Calculated properties

[r²SCAN+rVV10] Cu2HgSiTe2Se2 (Fmm2): ratio of bulk modulus to shear modulus = 2.65, longitudinal wave speed c_L = 3.78 km s⁻¹, sound velocity v_T (shear mode) = 1.90 km s⁻¹, mean sound speed = 2.13 km s⁻¹, Debye temperature T_D = 217 K, minimum lattice thermal conductivity κ_min = 0.49 W/(m K)
[r²SCAN+rVV10] C10H18O4Sn2 (P-1): ratio of bulk modulus to shear modulus = 1.93, longitudinal wave speed c_L = 3.22 km s⁻¹, sound velocity v_T (shear mode) = 1.78 km s⁻¹, mean sound speed = 1.98 km s⁻¹, Debye temperature T_D = 274 K, minimum lattice thermal conductivity κ_min = 0.81 W/(m K)
[r2SCAN] erbium(III) sulfide (Pnma): ratio of bulk modulus to shear modulus = 1.85, longitudinal wave speed c_L = 4.71 km s⁻¹, sound velocity v_T (shear mode) = 2.64 km s⁻¹, mean sound speed = 2.94 km s⁻¹, Debye temperature T_D = 318 K, minimum lattice thermal conductivity κ_min = 0.73 W/(m K)
[r²SCAN+U] SrFe(PO4)2 (P-1): ratio of bulk modulus to shear modulus = 1.85, longitudinal wave speed c_L = 4.95 km s⁻¹, sound velocity v_T (shear mode) = 2.77 km s⁻¹, mean sound speed = 3.09 km s⁻¹, Debye temperature T_D = 390 K, minimum lattice thermal conductivity κ_min = 1.1 W/(m K)
[r2SCAN] FeCo3 (C2/m) (remark: metallic, and in good metals electrons carry most of the heat): ratio of bulk modulus to shear modulus = 1.78, longitudinal wave speed c_L = 6.38 km s⁻¹, sound velocity v_T (shear mode) = 3.62 km s⁻¹, mean sound speed = 4.02 km s⁻¹, Debye temperature T_D = 535 K, minimum lattice thermal conductivity κ_min = 1.5 W/(m K)
[r²SCAN+rVV10] Tl5Nb2S4Cl9 (Immm): ratio of bulk modulus to shear modulus = 2.49, longitudinal wave speed c_L = 2.73 km s⁻¹, sound velocity v_T (shear mode) = 1.40 km s⁻¹, mean sound speed = 1.56 km s⁻¹, Debye temperature T_D = 158 K, minimum lattice thermal conductivity κ_min = 0.35 W/(m K)
[r2SCAN] Sc3NiRu2In3 (P-62m) (remark: metallic, and in good metals electrons carry most of the heat): ratio of bulk modulus to shear modulus = 3.53, longitudinal wave speed c_L = 4.65 km s⁻¹, sound velocity v_T (shear mode) = 2.11 km s⁻¹, mean sound speed = 2.38 km s⁻¹, Debye temperature T_D = 269 K, minimum lattice thermal conductivity κ_min = 0.71 W/(m K)
[r2SCAN] GdCoSi2 (Cmcm) (remark: metallic, and in good metals electrons carry most of the heat): ratio of bulk modulus to shear modulus = 1.91, longitudinal wave speed c_L = 5.62 km s⁻¹, sound velocity v_T (shear mode) = 3.12 km s⁻¹, mean sound speed = 3.47 km s⁻¹, Debye temperature T_D = 408 K, minimum lattice thermal conductivity κ_min = 1.0 W/(m K)
[r2SCAN] Bi5Al2O12 (C2/m) (remark: metallic, and in good metals electrons carry most of the heat): ratio of bulk modulus to shear modulus = 2.65, longitudinal wave speed c_L = 4.80 km s⁻¹, sound velocity v_T (shear mode) = 2.40 km s⁻¹, mean sound speed = 2.70 km s⁻¹, Debye temperature T_D = 340 K, minimum lattice thermal conductivity κ_min = 0.96 W/(m K)
[r²SCAN+U] V4O9 (Pnma): ratio of bulk modulus to shear modulus = 2.51, longitudinal wave speed c_L = 6.83 km s⁻¹, sound velocity v_T (shear mode) = 3.49 km s⁻¹, mean sound speed = 3.91 km s⁻¹, Debye temperature T_D = 513 K, minimum lattice thermal conductivity κ_min = 1.5 W/(m K)
[r2SCAN] ZrTi2Pd9 (P4/mmm) (remark: metallic, and in good metals electrons carry most of the heat): ratio of bulk modulus to shear modulus = 2.17, longitudinal wave speed c_L = 5.48 km s⁻¹, sound velocity v_T (shear mode) = 2.93 km s⁻¹, mean sound speed = 3.27 km s⁻¹, Debye temperature T_D = 393 K, minimum lattice thermal conductivity κ_min = 1.0 W/(m K)
[r²SCAN+rVV10] C14H8N2O4 (Pc): ratio of bulk modulus to shear modulus = 3.26, longitudinal wave speed c_L = 3.41 km s⁻¹, sound velocity v_T (shear mode) = 1.59 km s⁻¹, mean sound speed = 1.79 km s⁻¹, Debye temperature T_D = 249 K, minimum lattice thermal conductivity κ_min = 0.80 W/(m K)
[r²SCAN+rVV10] Sr5YSe6 (C2/m) (remark: metallic, and in good metals electrons carry most of the heat): ratio of bulk modulus to shear modulus = 1.53, longitudinal wave speed c_L = 4.52 km s⁻¹, sound velocity v_T (shear mode) = 2.67 km s⁻¹, mean sound speed = 2.96 km s⁻¹, Debye temperature T_D = 287 K, minimum lattice thermal conductivity κ_min = 0.58 W/(m K)
[r2SCAN] CaSnS3 (Pnma): ratio of bulk modulus to shear modulus = 2.00, longitudinal wave speed c_L = 4.85 km s⁻¹, sound velocity v_T (shear mode) = 2.65 km s⁻¹, mean sound speed = 2.96 km s⁻¹, Debye temperature T_D = 316 K, minimum lattice thermal conductivity κ_min = 0.73 W/(m K)
[r²SCAN+U] α-PbO2-type manganese(II) fluoride: ratio of bulk modulus to shear modulus = 3.18, longitudinal wave speed c_L = 5.36 km s⁻¹, sound velocity v_T (shear mode) = 2.52 km s⁻¹, mean sound speed = 2.84 km s⁻¹, Debye temperature T_D = 360 K, minimum lattice thermal conductivity κ_min = 1.1 W/(m K) [expt.: MnF2 (rutile, P42/mnm): longitudinal speed of sound = 5.742 km/s (293 K, Hill average of single-crystal constants, pulse ultrasonic), transverse speed of sound = 2.76 km/s (polycrystal), Debye temperature = 397.5 K (298 K, from elastic constants, from Hill average sound velocities at room temperature, ultrasonic pulse)]
[r2SCAN] LaZn2 (P6/mmm) (remark: metallic, and in good metals electrons carry most of the heat): ratio of bulk modulus to shear modulus = 2.96, longitudinal wave speed c_L = 3.41 km s⁻¹, sound velocity v_T (shear mode) = 1.64 km s⁻¹, mean sound speed = 1.85 km s⁻¹, Debye temperature T_D = 194 K, minimum lattice thermal conductivity κ_min = 0.46 W/(m K)